HfGeVO₆ (P4₂nm) | DFT-HSE06 | calculated direct band gap 3.26 eV | bandgap calculated with spin–orbit coupling (SOC) 3.17 eV